DFT results

Calculations on LaNiSb in #194 with DFT-PBE yield a total magnetic moment per atom of 0.00 μB per atom.